[DFT (r2SCAN)] cobalt silicide (Co3Si) (Cmcm, orthorhombic), (010) facet, film thickness 3.7 Å: work function = 4.52 eV
[EV93] Ca-Zn-Al compound CaZnAl (Imm2, orthorhombic), (100) facet, film thickness 6.8 Å: work function = 3.18 eV
[DFT (r2SCAN)] Zr-Ti-Co compound ZrTi4Co (P4/mmm, tetragonal), (101) facet, film thickness 11.4 Å: work function = 3.46 eV
[hybrid DFT (HSE06)] iron cobalt germanide (FeCo3Ge) (Cmcm, orthorhombic), (001) facet, film thickness 7.9 Å: work function = 4.50 eV
[DFT (PBEsol)] YTaIr2Sb2 (Pmn21), (010) surface, 9.0 Å film: work function = 3.49 eV
[hybrid DFT (HSE06)] CuGa2Te4 (I-42m), (101) surface, 5.2 Å film: work function = 5.65 eV
[DFT (PBEsol)] MnAuAg (I4mm), (110) surface, 11.8 Å film: work function = 4.71 eV
[DFT (r2SCAN)] Rh-Pt compound Rh3Pt7, film with its surfaces parallel to the (100) planes, approximately 14 Å thick, {110} in cubic notation, with ruthenium replacing the outermost platinum (remark: doubtful): work function = 4.39 eV
[HSEsol] Y3PdAg2 (P4/mmm), (110) surface, 7.5 Å film: work function = 3.23 eV
[hybrid DFT (HSE06)] Y-Sc-Pd compound YScPd2, film with its surfaces parallel to the (110) planes, ca. 7 Å thick: work function = 3.40 eV
[BEEF-vdW] Ti-Co compound TiCo3 (R-3m, rhombohedral), (0001) facet, film thickness 18.4 Å (remark: doubtful): work function = 4.80 eV
[BLYP] Cu-Al compound Cu4Al3 (R3m, rhombohedral), (11-20) facet, film thickness 4.1 Å: work function = 3.81 eV
[hybrid DFT (HSE06)] Fe-Ni compound FeNi2 (P-62m, hexagonal), (10-10) facet, film thickness 5.9 Å (remark: doubtful: the cells may be in different spin or electronic states, so their differences needn't come from the stated change): work function = 4.63 eV
[hybrid DFT (HSE06)] Ti-Ga compound Ti3Ga (Pm-3m, cubic), (111) facet, film thickness 6.9 Å: work function = 4.17 eV
[GAM] Pt-Ni-Ga compound Pt4Ni4Ga (I4/mmm, tetragonal), (100) facet, film thickness 7.8 Å: work function = 4.62 eV
[DFT (r2SCAN)] yttrium rhodium silicide (Y2RhSi2) (C2/m, monoclinic), (010) facet, film thickness 4.2 Å: work function = 3.37 eV